{"formula": "Sr2Nb2O7", "sg": "Cmc21", "case": "holes", "xc": "r2SCAN + SOC", "Seebeck coefficient at 600 K (doping 1e+18 per cm³) [μV/K]": 769, "Seebeck coefficient at 600 K (doping 1e+19 per cm³) [μV/K]": 571, "Seebeck coefficient at 600 K (doping 1e+20 per cm³) [μV/K]": 373, "Seebeck coefficient at 600 K (doping 1e+21 per cm³) [μV/K]": 182}
{"formula": "CoNiSi4", "sg": "P4/mmm", "case": "at 600 kelvin", "xc": "DFT-r2SCAN", "cubic forces at classical thermal displacements percent of harmonic": 21, "four phonon percent of heat carrying phonons scattering": 10, "tunnelling percent of conductivity": 2}
{"formula": "Bi7Ta3O18", "sg": "C2/m", "case": "holes", "xc": "r2SCAN + SOC", "Seebeck coefficient at 900 K (doping 1e+18 per cm³) [μV/K]": 701, "Seebeck coefficient at 900 K (doping 1e+19 per cm³) [μV/K]": 502, "Seebeck coefficient at 900 K (doping 1e+20 per cm³) [μV/K]": 304, "Seebeck coefficient at 900 K (doping 1e+21 per cm³) [μV/K]": 107}
{"formula": "Ca2ZnHfS5", "sg": "Cmc21", "case": "at 300 kelvin", "xc": "DFT-r2SCAN", "cubic forces at classical thermal displacements percent of harmonic": 19, "four phonon percent of heat carrying phonons scattering": 9, "tunnelling percent of conductivity": 18}
{"formula": "TiRuRhAl", "sg": "F-43m", "case": "at 300 kelvin", "xc": "DFT-r2SCAN", "cubic forces at classical thermal displacements percent of harmonic": 10, "four phonon percent of heat carrying phonons scattering": 4, "tunnelling percent of conductivity": 0.00}
{"formula": "MgCd3Te4", "sg": "P-43m", "xc": "r2SCAN + SOC", "undoped Seebeck coefficient (900 K) [μV/K]": -509}
{"formula": "NaAuSe2", "sg": "P21/c", "case": "electrons in the conduction band", "xc": "HSE06 + SOC", "highest power factor over relaxation time (300 K) [×10¹⁰ W/(m K² s)]": 20, "highest power factor over relaxation time (600 K) [×10¹⁰ W/(m K² s)]": 36, "highest power factor over relaxation time (900 K) [×10¹⁰ W/(m K² s)]": 42}
{"formula": "tetragonal sodium borohydride", "sg": "P42/nmc", "case": "holes", "xc": "r2SCAN + SOC", "highest power factor over relaxation time (300 K) [×10¹⁰ W/(m K² s)]": 13, "highest power factor over relaxation time (600 K) [×10¹⁰ W/(m K² s)]": 33, "highest power factor over relaxation time (900 K) [×10¹⁰ W/(m K² s)]": 45}